## interstitial H in non-crystalline Ga2O3, sample #2 (180 atoms), Fermi level at the CBM, relative to ½H2
DD-PBE0 results
remark: a learned potential made the glass; not checked against measurements
min. E_f over sites (charge state +1): 0.50 eV
formation energy at the most stable site in charge state -1 (hydride only at charge -1): -0.78 eV

## O vacancy in amorphous Ga–Zn–O with a cation ratio Ga:Zn of 2:1, sample #4 (168 atoms), Fermi level at the CBM, relative to ½O2
HSE06 results
remark: a learned potential made the glass; not checked against measurements
min. E_f over sites (charge state +2): 3.54 eV
min. E_f over sites (charge state 0): 2.85 eV

## O vacancy in amorphous Ga–Zn–O with a cation ratio Ga:Zn of 1:5, sample #6 (150 atoms), Fermi level at the CBM, relative to ½O2
HSE06 (relaxed in HSE06) results
remark: a learned potential made the glass; not checked against measurements
min. E_f over sites (charge state 0): 2.71 eV

## O vacancy in amorphous Ga–Zn–O with a cation ratio Ga:Zn of 1:2, sample #3 (156 atoms), Fermi level at the CBM, relative to ½O2
HSE06 (relaxed in HSE06) results
remark: a learned potential made the glass; not checked against measurements
min. E_f over sites (charge state +2): 3.47 eV
min. E_f over sites (charge state 0): 2.70 eV

## interstitial H in amorphous In-Ga oxide (In:Ga = 1:2), 180-atom sample no. 1, Fermi level at the conduction band minimum, against ½H2
HISS results
remark: a learned potential made the glass; not checked against measurements
min. E_f over sites (charge state +1): -0.53 eV
formation energy at the most stable site in charge state -1 (hydride only at charge -1): 0.08 eV

## O vacancy in amorphous Ga–Zn–O with a cation ratio Ga:Zn of 5:1, sample #3 (174 atoms), Fermi level at the CBM, relative to ½O2
r²SCAN results
remark: a learned potential made the glass; not checked against measurements; corrected for the glass's own relaxation
min. E_f over sites (charge state +2): 2.83 eV

## an O vacancy in amorphous In-Zn oxide (In:Zn = 5:1), 174-atom sample no. 2, Fermi level at the conduction band minimum, against ½O2
r²SCAN results
remark: a learned potential made the glass; not checked against measurements
min. E_f over sites (charge state +2): 1.03 eV
min. E_f over sites (charge state 0): 2.21 eV

## H interstitial in an amorphous In-Zn mixed oxide (In:Zn = 2:1 by moles of metal), sample #2 (168 atoms), Fermi level at the CBM, relative to ½H2
HSE06 (relaxed in HSE06) results
remark: a learned potential made the glass; not checked against measurements; includes a lasting rearrangement of the glass
formation energy of the charge -1 defect at its most stable site as an OH group with two electrons trapped alongside: 0.14 eV

## an O vacancy in amorphous In-Ga oxide (In:Ga = 2:1), 180-atom sample no. 5, Fermi level at the conduction band minimum, against ½O2
DD-PBE0 results
remark: a learned potential made the glass; not checked against measurements; corrected for the glass's own relaxation
min. E_f over sites (charge state +2): 1.81 eV

## interstitial H in a non-crystalline In-Ga-Zn mixed oxide (In:Ga:Zn = 2:1:1 by moles of metal), sample #4 (171 atoms), Fermi level at the CBM, relative to ½H2
HSE06 (relaxed in HSE06) results
remark: a learned potential made the glass; not checked against measurements; includes a lasting rearrangement of the glass
formation energy of the charge -1 defect at its most stable site as an OH group with two electrons trapped alongside: -0.06 eV

## V_O defect in amorphous InGaZnO4 generated with a cooling rate of 3 K/ps, average over samples, Fermi energy at the conduction band bottom, with respect to ½O2
r²SCAN results
remark: a learned potential made the glass; not checked against measurements
min. E_f over sites (charge state +2): 2.00 eV
min. E_f over sites (charge state 0): 2.80 eV

## interstitial H in a non-crystalline In-Ga-Zn mixed oxide (In:Ga:Zn = 4:1:1 by moles of metal), sample #3 (174 atoms), Fermi level at the CBM, relative to ½H2
HSE06 results
remark: a learned potential made the glass; not checked against measurements
min. E_f over sites (charge state +1): -1.17 eV
formation energy at the most stable site in charge state -1 (hydride only at charge -1): 0.63 eV
formation energy of the charge -1 defect at its most stable site as an OH group with two electrons trapped alongside: 0.31 eV

## interstitial H in non-crystalline In2O3, sample #3 (180 atoms), Fermi level at the CBM, relative to ½H2
HSE06 results
remark: a learned potential made the glass; not checked against measurements; includes a lasting rearrangement of the glass
formation energy of the charge -1 defect at its most stable site as an OH group with two electrons trapped alongside: -0.38 eV

## V_O in a-In-Ga-Zn-O (In:Ga:Zn = 4:2:3), sample #1 (168 atoms), Fermi level at the CBM, relative to ½O2
DD-PBE0 results
remark: a learned potential made the glass; not checked against measurements; corrected for the glass's own relaxation
min. E_f over sites (charge state +2): 2.64 eV

## H interstitial in an amorphous In-Zn mixed oxide (In:Zn = 1:5 by moles of metal), sample #1 (150 atoms), Fermi level at the CBM, relative to ½H2
HISS results
remark: a learned potential made the glass; not checked against measurements
min. E_f over sites (charge state +1): -0.97 eV
formation energy at the most stable site in charge state -1 (hydride only at charge -1): 0.42 eV
formation energy of the charge -1 defect at its most stable site as an OH group with two electrons trapped alongside: -0.02 eV

## interstitial H in amorphous In-Ga-Zn oxide (In:Ga:Zn = 1:2:1), 171-atom sample no. 5, Fermi level at the conduction band minimum, against ½H2
r²SCAN results
remark: a learned potential made the glass; not checked against measurements; includes a lasting rearrangement of the glass
formation energy of the charge -1 defect at its most stable site as an OH group with two electrons trapped alongside: -0.28 eV

## interstitial H in a non-crystalline In-Ga-Zn mixed oxide (In:Ga:Zn = 5:1:3 by moles of metal), sample #4 (168 atoms), Fermi level at the CBM, relative to ½H2
DD-PBE0 results
remark: a learned potential made the glass; not checked against measurements; includes a lasting rearrangement of the glass
formation energy of the charge -1 defect at its most stable site as an OH group with two electrons trapped alongside: 0.08 eV

## interstitial H in a non-crystalline In-Ga-Zn mixed oxide (In:Ga:Zn = 3:1:2 by moles of metal), sample #4 (168 atoms), Fermi level at the CBM, relative to ½H2
HSE06 results
remark: a learned potential made the glass; not checked against measurements; includes a lasting rearrangement of the glass
formation energy of the charge -1 defect at its most stable site as an OH group with two electrons trapped alongside: 0.09 eV

## O vacancy in amorphous In–Zn–O with a cation ratio In:Zn of 1:1, sample #3 (162 atoms), Fermi level at the CBM, relative to ½O2
HSE06 (relaxed in HSE06) results
remark: a learned potential made the glass; not checked against measurements
min. E_f over sites (charge state +2): 1.34 eV
min. E_f over sites (charge state 0): 2.58 eV

## interstitial H in a non-crystalline In-Ga-Zn mixed oxide (In:Ga:Zn = 2:1:2 by moles of metal), sample #4 (161 atoms), Fermi level at the CBM, relative to ½H2
HISS results
remark: a learned potential made the glass; not checked against measurements; includes a lasting rearrangement of the glass
formation energy of the charge -1 defect at its most stable site as an OH group with two electrons trapped alongside: -0.35 eV

## an O vacancy in amorphous In-Ga-Zn oxide (In:Ga:Zn = 3:1:1), 168-atom sample no. 6, Fermi level at the conduction band minimum, against ½O2
r²SCAN results
remark: a learned potential made the glass; not checked against measurements
min. E_f over sites (charge state +2): 1.55 eV
min. E_f over sites (charge state 0): 2.39 eV

## O vacancy in amorphous In–Ga–O with a cation ratio In:Ga of 1:1, sample #4 (180 atoms), Fermi level at the CBM, relative to ½O2
HSE06 (relaxed in HSE06) results
remark: a learned potential made the glass; not checked against measurements
min. E_f over sites (charge state 0): 2.04 eV

## an O vacancy in amorphous In-Ga-Zn oxide (In:Ga:Zn = 1:1:4), mean over samples, Fermi level at the conduction band minimum, against ½O2
HSE06 (relaxed in HSE06) results
remark: a learned potential made the glass; not checked against measurements
min. E_f over sites (charge state +2): 2.26 eV
min. E_f over sites (charge state 0): 2.51 eV

## H interstitial in an amorphous In-Zn mixed oxide (In:Zn = 1:3 by moles of metal), sample #2 (153 atoms), Fermi level at the CBM, relative to ½H2
HISS results
remark: a learned potential made the glass; not checked against measurements
min. E_f over sites (charge state +1): -1.12 eV
formation energy at the most stable site in charge state -1 (hydride only at charge -1): 0.55 eV